Calculated properties

When a lone Zr adatom on stepped Pd(111) at the B step (triangular microfacet) is calculated with transition-state theory on PBEsol (remark: the same calculation in r2SCAN+rVV10 missed its lab check on barriers; the adatom is metastable, as it's lower once it enters or rearranges the surface; the program warned about an electronic state; only a scale, as the barrier is under 3 kT), the per-path rate constant for adatom hopping on the terrace at 250 °C is 2.2e+11 s⁻¹ and the per-path rate constant for adatom hopping on the terrace at 400 °C is 3.9e+11 s⁻¹.